Calculated properties

a mean-field microkinetic model on optB88-vdW//rev-vdW-DF2 (worse than guessing on published processes) gives thermal Pt ALD on a Pt(111) surface with CpPtMe3 as precursor and N2H4 as co-reactant (doses: 10 Pa for 2 s then 100 Pa for 10 s, with 5 s purges) (remark: this model missed its lab check; the precursor already loosens a ligand as it lands; the model has no sink for the precursor's carbon, so any that stays limits growth; no growth of Pt, with solid C favoured; that may be false, as this functional puts deposition too far uphill; a gap in growth may be false, as a full layer can jam in the model) a net Pt growth per cycle (200 °C) of 0.00 atoms/nm² and a net Pt growth per cycle (300 °C) of 0.00 atoms/nm².